Simulation summary

| formula | symmetry | case | theory | remark | result |
|---|---|---|---|---|---|
| CSi3 | P3m1 | As substituting for C (site 1 of 2), 1 in 8 | GFN1-xTB (tight binding) | - | D(E) averaged from about 0.4 eV below to about 0.4 eV above EF 0.129 states/eV per atom |
| tetragonal Bi₂Pd | I4/mmm | Sn dopant on a Bi site (SnBi), -1.2% (001) epitaxial strain, dopant fraction 1/18 | r2SCAN+D3(BJ)-ATM | - | D(E) averaged from about 0.4 eV below to about 0.4 eV above EF 0.385 states/eV per atom |
| rhombohedral Zr₄C₃N | R3̄m | B dopant on a N site (BN), 1-in-4 replacement | DFT-PBEsol | - | D(E) averaged from about 0.4 eV below to about 0.4 eV above EF 0.172 states/eV per atom |
| post-perovskite CaRhO₃ | - | - | WC | - | D(E) averaged from about 0.4 eV below to about 0.4 eV above EF 0.470 states/eV per atom; degree of spin polarisation around EF -25.92 %; largest local magnetic moment (spin contribution) 0.570 Bohr magnetons |
| Mg14HfSn | Amm2 | - | DFT (LDA) | - | D(E) averaged from about 0.4 eV below to about 0.4 eV above EF 0.476 states/eV per atom |
| cubic Ge₇C | P4̄3m | - | LAK | - | D(E) averaged from about 0.4 eV below to about 0.4 eV above EF 0.072 states/eV per atom |
| monoclinic Nb₂Mo₂S₃Se₂Te₃ | Pm | - | DFT (LDA) | - | D(E) averaged from about 0.4 eV below to about 0.4 eV above EF 0.437 states/eV per atom |
| hexagonal NbSiC₂ | P6₃mc | - | revPBE | - | D(E) averaged from about 0.4 eV below to about 0.4 eV above EF 0.409 states/eV per atom |
| monoclinic Ru₃IrO₈ | P2/m | N dopant on an O site (NO) (site 4 of 4), 12.5% N-doped | AM05 | - | D(E) averaged from about 0.4 eV below to about 0.4 eV above EF 0.576 states/eV per atom |
| trigonal InGa₂As₂Bi | P3m1 | Sn dopant on a Bi site (SnBi), 1-in-4 replacement | DFT (LDA) | doubtful | D(E) averaged from about 0.4 eV below to about 0.4 eV above EF 0.177 states/eV per atom |
| orthorhombic Ta₃Hf₃Ti₂Si₈ | Pmm2 | - | DFT-PBE | - | D(E) averaged from about 0.4 eV below to about 0.4 eV above EF 0.521 states/eV per atom |
| MoGeSi | Pmn21 | neutral Ge vacancy (10-fold site), 24-atom cell | DFT (r2SCAN) | - | D(E) averaged from about 0.4 eV below to about 0.4 eV above EF 0.354 states/eV per atom |
| trigonal Ta₄CN | P3̄m1 | Zr dopant on a Ta site (ZrTa) (next to 3 C), 1-in-16 replacement | DFT (r2SCAN) | - | D(E) averaged from about 0.4 eV below to about 0.4 eV above EF 0.321 states/eV per atom |
| trigonal TiSnTe₄ | P3m1 | Al dopant on a Sn site (AlSn), 1-in-4 replacement | PBE+D3(BJ) | - | D(E) averaged from about 0.4 eV below to about 0.4 eV above EF 0.560 states/eV per atom |
| rhombohedral Ga₂NP | R3m | Ge dopant on a P site (GeP), 1-in-7 replacement | DFT-PBEsol | - | D(E) averaged from about 0.4 eV below to about 0.4 eV above EF 0.141 states/eV per atom |
| rhombohedral Hf₂Zr₂TiN₅ | R3̄m | B dopant on a N site (BN) (next to 3 Hf and 3 Zr), 6.67% B-doped | PW91 | - | D(E) averaged from about 0.4 eV below to about 0.4 eV above EF 0.330 states/eV per atom |
| monoclinic ZrPt₃Si₄ | Pm | neutral Pt-on-Si antisite defect (PtSi) (site 4 of 4), cell size N_atoms = 32 | DFT (LDA) | - | D(E) averaged from about 0.4 eV below to about 0.4 eV above EF 0.431 states/eV per atom |
| trigonal Zr₃TaAl₂C₂ | P3m1 | O dopant on a C site (OC) (next to 6 Zr), 1-in-8 replacement | DFT-PBE | - | D(E) averaged from about 0.4 eV below to about 0.4 eV above EF 0.355 states/eV per atom |
| Mg2AgCuSb2 | R3m | - | DFT-PBE | - | D(E) averaged from about 0.4 eV below to about 0.4 eV above EF 0.168 states/eV per atom |
| orthorhombic W₂GeSi₃ | Fdd2 | - | DFT (LDA) | - | D(E) averaged from about 0.4 eV below to about 0.4 eV above EF 0.158 states/eV per atom |
| monoclinic Ta₂NbSe₂Te₄ | Cm | - | optB88-vdW | - | D(E) averaged from about 0.4 eV below to about 0.4 eV above EF 0.380 states/eV per atom |
| Hf₂CSn MAX phase | P6₃/mmc | Zr dopant on a Hf site (ZrHf), 6.25% Zr-doped | DFT (LDA) | doubtful | D(E) averaged from about 0.4 eV below to about 0.4 eV above EF 0.313 states/eV per atom |
| LiRuSn4 | I4/mcm | neutral Li-on-Ru antisite, 24-atom cell | LAK | - | D(E) averaged from about 0.4 eV below to about 0.4 eV above EF 0.284 states/eV per atom |
| CoPtNi | P3m1 | - | DFT-PBEsol | - | D(E) averaged from about 0.4 eV below to about 0.4 eV above EF 1.190 states/eV per atom; degree of spin polarisation around EF -63.80 %; isotropic shear modulus μ (Hill approximation) 114.3 GPa; VRH Young's modulus 296.8 GPa; elastic constant C11 441.6 GPa; elastic constant C12 173.4 GPa |
| trigonal TiPtS₄ | P3̄m1 | In dopant on a Ti site (InTi), 1-in-4 replacement | r2SCAN+rVV10 | - | D(E) averaged from about 0.4 eV below to about 0.4 eV above EF 0.163 states/eV per atom |
| orthorhombic HfZr₃N₄ | Pmmm | - | SCAN | - | D(E) averaged from about 0.4 eV below to about 0.4 eV above EF 0.305 states/eV per atom |
| TaSiC2 | P3m1 | - | r2SCAN+D3(BJ)-ATM | - | D(E) averaged from about 0.4 eV below to about 0.4 eV above EF 0.221 states/eV per atom |
| cubic Sc₄Al₃Cu | Im3̄m | - | DFT-PBEsol | - | D(E) averaged from about 0.4 eV below to about 0.4 eV above EF 0.688 states/eV per atom |
| monoclinic Mg₅Al₃ | C2 | - | revPBE+D3(BJ)+SOC | - | D(E) averaged from about 0.4 eV below to about 0.4 eV above EF 0.426 states/eV per atom |
| ε-titanium monoxide | - | - | GFN1-xTB (tight binding) | - | D(E) averaged from about 0.4 eV below to about 0.4 eV above EF 1.155 states/eV per atom |
| W2C | P-31m | P substituting for C (site 1 of 2), 1 in 9 | DFT-PBEsol | - | D(E) averaged from about 0.4 eV below to about 0.4 eV above EF 0.591 states/eV per atom |
| rhombohedral Ti₃Ni₃O₈ | R3̄m | - | DFT-PBE | - | D(E) averaged from about 0.4 eV below to about 0.4 eV above EF 0.440 states/eV per atom; degree of spin polarisation around EF -91.54 %; largest local magnetic moment (spin contribution) 1.409 Bohr magnetons |